1. CoNi2Cu2 [R3m], +1% biaxial strain in the (0001) plane: PBE volume 11 Å³ per atom
2. SbBN2 [No. 38]: HSE06@PBE calculated direct gap E_g,dir 2.560 eV